Crystal & Space group & Functional & Remark & Result & observed \\
\hline
CuAuGa$_2$S$_4$ & I$\bar{4}$ & DFT (r2SCAN) & - & theoretical bandgap 0.81 eV & - \\
epsilon-bismuth trioxide & Pccn & hybrid DFT (HSE06) & - & theoretical minimum direct band gap 3.27 eV & Bi2O3 (β, tetragonal, P-421c): band gap 2.58 eV \\
Cs$_2$NaGdH$_2$F$_4$ & P$\bar{3}$m1 & r2SCAN+U, at the ground state's structure & - & Ce(III) 5d level depth below E$_C$ (est.) 0.87 eV & - \\
Na$_5$Y$_4$Si$_4$O$_{17}$ & I$\bar{4}$ & DFT (r2SCAN) & the magnetic order is undecided & magnetization M 0.03 μ_B/atom & - \\
NaBa4B3N6 & Im-3m & DFT (PBEsol) & - & calculated density 4.75 g/cm^3; energy above the convex hull of competing phases -36 meV atom⁻¹ & density 4.61 g/cm³ (cubic, calculated from X-ray cell) \\
ThNi$_2$Ir$_3$ & P6/mmm & DFT (r2SCAN) & - & current spin polarization (I$_{maj}$ − I$_{min}$)/(I$_{maj}$ + I$_{min}$) 0.00 %; lowest plasma frequency ω$_p$ along any direction 4.29 eV; ω$_p$ (maximum over directions) 4.44 eV; ρλ figure of merit 11.7 10⁻¹⁶ Ω m²; ρ$_{0λ}$ along the optimal transport axis 10.4 10⁻¹⁶ Ω m²; ρ × λ (worst-case axis) 12.5 10⁻¹⁶ Ω m² & - \\
Ba$_5$B$_{18}$ & P4/mmm & r2SCAN+rVV10 & - & calculated density 4.34 g/cm^3; energy above the convex hull of competing phases 53 meV atom⁻¹; crystal binding energy relative to isolated atoms 5.83 eV per atom; density of states at the Fermi energy 0.09 per eV per atom & - \\
Mg2TiO4 & P4122 & DFT (r2SCAN) & - & magnetization M 0.00 μ_B/atom & - \\
BaSc$_2$Te$_4$ & Pnma & r2SCAN+rVV10 & - & bulk modulus 48 GPa & - \\
bismuth oxytelluride(001) surface & I4/mmm & r2SCAN+rVV10 & - & γ$_{surf}$ 0.65 J/m^2 & - \\
silver orthomolybdate(001) surface & Fddd & DFT (r2SCAN) & - & γ$_{surf}$ 0.26 J/m^2 & - \\
Ni$_{10}$Pt$_9$H$_2$ & R$\bar{3}$m & DFT (r2SCAN) & - & ΔE$_f$ -0.08 eV per atom & - \\
CaSi2 & I41/amd & DFT (r2SCAN) & - & ΔE$_f$ -0.41 eV per atom & CaSi2 (C12, R-3m): formation enthalpy -151 kJ/mol, or -0.522 eV/atom (298 K) \\
Li$_4$Mg$_2$SiSe$_2$ & P$\bar{3}$m1 & DFT (r2SCAN) & - & shear modulus G 34 GPa; modulus of elasticity 80 GPa & - \\
Sr$_3$Zn$_2$As$_2$S$_2$ & R$\bar{3}$m & hybrid DFT (HSE06) & - & theoretical minimum direct band gap 1.43 eV & - \\
CsScSe$_2$ & R$\bar{3}$m & hybrid DFT (HSE06) & - & theoretical minimum direct band gap 2.97 eV; bandgap calculated with spin–orbit coupling (SOC) 2.07 eV; calculated density 4.77 g/cm^3; energy above the convex hull of competing phases -2 meV atom⁻¹ & - \\